Computed values

formula	symmetry	case	method	remark	result
amorphous 1:3:2 indium-gallium-zinc oxide	-	O atom (neighbours Ga at 1.83 Å (which has 4 O), Zn at 2.03 Å (4 O), Zn at 2.06 Å (4 O), In at 2.30 Å (6 O)), defect-free, melt-quenched sample 5, broadened by 1 eV, energy scale aligned to the experimental peak of ZnO	r2SCAN with half a core hole	not checked against measurements; a learned potential made the glass	oxygen K-edge photoabsorption cross section at peak 1 of 3 1.23 Mb; O K-edge XANES peak height (absolute cross section, 2nd of 3 peaks) 1.31 Mb; maximum cross-section of the 3rd of 3 peaks in the O K-edge absorption spectrum 0.44 Mb
AlN	F-43m	in tension along [100], other stresses relaxed	PBEsol	not checked against measurements; in r2SCAN an instability sets in before the peak	engineering tensile strain at peak stress 45 %
(101) face of alpha-cristobalite SiO$_2$ carrying 4.9 hydroxyls per square nanometre as single silanols	-	N atom (in C8H21HfN2; bonded to 2 C and Hf; one of 2 alike) of the adsorbed product of the step O-Hf(NEt2)3* → O-HfH(NEt2)2* + EtN=CHMe (earlier: Hf(NEt2)4 binds at O-H and loses NEt2 as HNEt2), adsorbed at a surface density of 0.61 × 10¹⁴ per cm²	PBEsol ΔSCF on r2SCAN+rVV10 geometries	not checked against measurements; the product may have lower forms	N 1s XPS chemical shift relative to N bonded to 2 C and Hf in gaseous TDEAH, Hf(NEt2)4 0.11 eV
bixbyite In$_2$O$_3$	-	defect pair of Zn at the In position and Sn at the In position (Zn$_{\mathrm{In}}$–Sn$_{\mathrm{In}}$), charge +1, spin 1/2, on the In site with 6 O at a mean 2.19 Å and the In site with 6 O at a mean 2.19 Å, about C1 symmetry, nucleus: Zn with 4 O at 2.01 to 2.15 Å, part of the defect, 2.63 Å from the atom with the most spin	DD-PBE0 on HSE06 geometries	a lower, rearranged state exists; the isotropic part lacks core polarization	isotropic hyperfine coupling constant of ⁶⁷Zn -18.7 MHz; Zn-67 anisotropic HFCC A$_{dip}$ (A∥ = A$_{iso}$ + 2A_dip) 1.29 MHz
clean (010) surface of β-Ga$_2$O$_3$	-	surface Ga atom (bonded to 3 O, and to C of the adsorbate; 0.1 Å above the adsorbate-free surface's top heavy atom) beside reacted AlMe2Cl (split into CH3AlCl (on Ga and O) and CH3 (on Ga)), adsorbed at a surface density of 0.73 × 10¹⁴ per cm²	r2SCAN ΔSCF on r2SCAN+rVV10 geometries	its lab check passed, but had no case like this; the surface is metastable, as it has a lower form; other products may be lower	Ga 2p3/2 core-level shift with respect to the substrate line -0.26 eV; initial-state contribution to the substrate-referenced gallium 2p3/2 binding-energy shift -0.16 eV; core-hole screening contribution to the Ga 2p3/2 BE shift relative to the substrate signal -0.10 eV
AlN (space group P6_3mc) doped with 6.7×10²⁰ cm⁻³ of S replacing 1.39% of the N atoms	-	neutral dopant superlattice, lattice fixed at the undoped r2SCAN value, C$_s$ site, without SOC	TASK on r2SCAN geometries	not checked against measurements	dopant scattering strength for electrons 0.50 eV from the band edge at scattering vector 0.42 Å⁻¹, as rms matrix element times cell volume 98 eV Å³
Si$_{0.5}$Ge$_{0.5}$(001)/SiO$_2$ interface with Si$_{0.5}$Ge$_{0.5}$ pseudomorphically strained to Si	-	Si dangling bond (backed by two Si and one Ge, a centre of the Pb family) near the interface, 0.9 Å into the Si0.5Ge0.5 from interface 1, total charge 0, reaction: Si• + H2O → Si-OH + H	HISS	one path at one site in one model; the bonds that change differ from those named; the released atom ends up bonded, not free; may include a change elsewhere in the stack; not checked against measurements	transition-state energy, E$_{TS}$, with the bare neutral dangling bond and H$_2$O in the gas phase as the energy zero 0.96 eV; energy of the final state with respect to the neutral dangling bond plus free H$_2$O -0.37 eV
a single H adatom on Hf(0001)	-	-	PBEsol	-	minimum adatom–Hf distance at the TS of the lowest-barrier hop 2.02 Å; h$_{TS}$ of the easiest hop (zero at the clean surface's outermost atom) 1.26 Å; unsigned Hirshfeld spin moment of the adatom in the transition state for the easiest hop 0.00 μ_B
β-Si$_3$N$_4$	No. 176	defect pair of Ti at the Si position and P at the Si position (Ti$_{\mathrm{Si}}$–P$_{\mathrm{Si}}$), charge 0, spin 1/2, about C1 symmetry, nucleus: P with 4 N at 1.58 to 1.67 Å, part of the defect, 3.01 Å from the atom with the most spin	r2SCAN on HSE06 geometries	-	spin density integrated over the atom's Voronoi cell 0.014 electrons
Ir(hfac)(CO)2 adsorbed on Ir(111) precovered with 15.5 Zn per nm²	-	1.61 nm² cell, hfac: hexafluoroacetylacetonate	optB88-vdW//rev-vdW-DF2	the same calculation in rev-vdW-DF2 missed its lab check on clean surfaces	adsorption energy E$_{ads}$ (negative = bound) -1.33 eV
WC	No. 187	Br interstitial (Br$_{\mathrm{i}}$), preferred site, Br chemical potential from Br$_2$(g)	r2SCAN+rVV10 on rescaled r2SCAN geometries	not checked against measurements; the small cell strains the interstitial, raising its energy	solution energy without ZPE correction 10.68 eV; dissolution energy with r2SCAN zero-point correction 10.73 eV
free-standing (111) slab of monoclinic (P21/c) ZrO$_2$ with 5 cation layers	-	3 HCl(ads) per side per cell, cell area 49 Å²	one-shot HSE06 on r2SCAN+rVV10 orbitals and geometries	not checked against measurements; sensitive to the arrangement of H	IP − IP_bare (each from the bulk valence band edge and averaged over both faces) 1.86 eV
Co/Si-terminated CoSi$_2$(110) with adsorbed Co(CO)$_3$(NO)	-	-	rev-vdW-DF2	a bond is so stretched that an adsorbate may be little more than its pieces; a ligand is bound by another atom than usual	d(N–O) in the adsorbate 1.30 Å
Mo diffusion along the Σ5 (210)[001] symmetric tilt grain boundary in fcc Rh	-	-	PBEsol	the same calculation in r2SCAN missed its lab check	relative energy of substitutional Mo, referenced to the most stable Mo state there 0.00 eV; E(Mo_Rh + V_Rh pair) − E(most stable Mo state there) 1.18 eV; excess energy of interstitial or interstitialcy Mo over the most favorable Mo state there 1.23 eV
dangling bond on a Si atom back-bonded to two Si atoms and one O atom near the HfO$_2$/SiO$_2$/Si(001) interface (model 2)	-	0.5 Å into the Si from interface 1, the upper (001) face of Si against SiO2, total charge -1, reaction: Si-H + H in a bond of the channel → bare Si + H2	r2SCAN	one path at one site in one model; the bonds that change differ from those named; an end point may not be fully relaxed; the reactants have a lower arrangement; the products have a lower arrangement; only H's modes are counted; the same calculation in HSE06 missed its lab check	ZPE correction to the forward barrier (H) -0.139 eV; ZPE correction to the forward barrier (D) -0.099 eV; change in reverse barrier height due to zero-point energy, H case -0.051 eV; zero-point shift of the backward barrier, ²H -0.036 eV; ZPE(final state) − ZPE(initial state), H isotope -0.088 eV; ΔE$_{ZPE}$ (reaction, D) -0.062 eV
the aqueous cleavage of the Si-N bond of Si(OH)2F-NHSiH3 (a cluster model of silicon nitride) by water (helped by NH3)	-	3 further explicit waters, etchant at 1 mol/L, associative path	ωB97M-V/SMD//B3LYP-D4	this method missed its lab check	relative electronic energy of the product complex (separated reactants set to zero) -82.5 kJ/mol
Al$_3$InAs$_4$	No. 215	Co at the In position (Co$_{\mathrm{In}}$), ordered alloy, chemical potentials referenced to the elemental phases	r2SCAN with HSE06 band edges	not checked against measurements	formation energy with the Fermi level at midgap 1.34 eV; favoured charge state with the Fermi energy at the middle of the band gap -1 e
Ru(MeCp)2 adsorbed on Ru(0001) precovered with 10.1 H per nm²	-	1.59 nm² of surface per periodic cell	rev-vdW-DF2	this method missed its lab check on clean surfaces; the search may have missed a lower arrangement of the layer	adsorption energy E$_{ads}$ (negative = bound) -1.11 eV; weakening of adsorption relative to the clean surface (positive if weaker) 0.18 eV
amorphous HfO$_2$ film on amorphous InGa$_3$Zn$_2$O$_8$	-	O atom (bonded to 1 Zn at 1.98 Å and 2 Hf at 1.98 to 2.08 Å; 2.8 Å from the defect's centre; 1.0 Å into the amorphous HfO2 from the interface) at an O vacancy with added 2 F (charge 0; 1.4 Å into the amorphous InGa3Zn2O8 from the interface) in a stack	r2SCAN ΔSCF on HSE06 geometries	atoms' shifts narrowly missed their lab check; one small model of the interface; includes a wider rearrangement of the stack	O 1s chemical shift relative to the same atom in the absence of the defect -0.48 eV
gas-phase reaction Al(CH3CH(CH3)O)(CH3)2 + Si(OH)3(Si(OH)3) → Al(CH3CH(CH3)O)(Si(OH)3)(CH3) + Si(OH)3(CH3)	-	second reactant: a molecular model of an oxygen vacancy, which is an Si-Si bond; surface modeled: silica	ωB97X-D3(BJ)	the pair has a much lower bound form, so the molecule may stay on the site instead	reaction entropy ΔS$_r$ (298 K, 1 bar) 6.7 J/(mol K); ΔZPE_rxn 1.5 kJ/mol
product complex (PC) for the ligand exchange MoH$_3$Cl$_2$(g) + SiH$_4$(g) → MoH$_4$Cl(g) + SiH$_3$Cl(g)	-	S = 1/2	ωB97X-D3(BJ)	-	Si-Cl bond distance (bond that forms during the reaction) 2.05 Å; Mayer bond order of the Si–Cl bond formed in the reaction 1.18
zinc-blende GaP	F-43m	Er on Ga's site	DD-RSH-CAM	this charge state isn't settled	nearest-neighbour Er–P distance, charge state +1 2.60 Å; Er dopant offset from the lattice site at q = +1 0.57 Å
anatase TiO$_2$	No. 141	vanadium at the Ti position, charge state +2, total spin 1/2, approximate point group C1	HSE06	a lower, rearranged state exists	net spin magnetization summed over all O sites 1.07 electrons; net spin magnetization summed over all Ti sites -0.04 electrons; net spin magnetization summed over all V sites -0.03 electrons
zinc-blende SiGe	No. 216	Co interstitial (Co$_{\mathrm{i}}$), an ordered alloy, charge 0, spin 3/2, about Td symmetry, nucleus: Ge with 4 Si at 2.40 to 2.41 Å, 4.86 Å from the atom with the most spin, mean of 4 alike	PBEsol on HSE06 geometries	not a gapped ground state in this method	spin density integrated over the atom's Voronoi cell 0.015 electrons